1. Na$_{3}$S$_{4}$Ta [Cmc2$_{1}$]: DFT (PBE) net spin moment 0.00 μB per atom
2. As$_{2}$Li$_{2}$Pd$_{2}$Sc [R$\bar{3}$m]: DFT (r2SCAN) volume per atom 16.1 A^3/atom
3. BeC$_{2}$CaO$_{6}$ [I$\bar{4}$2d]: DFT (r2SCAN) crystallographic density D$_{x}$ 2.77 g cm⁻³, cohesion energy 6.05 eV atom⁻¹
4. EuLi$_{2}$Te$_{2}$ [P$\bar{3}$m1]: DFT (PBE) net spin moment 1.40 μB per atom